Computed values

| formula | space group | theory | E_f [eV per atom] |
|---|---|---|---|
| Ti₄SnSiN₂ | P6̄m2 | PET-OMat-S (machine-learned potential) | -1.17 |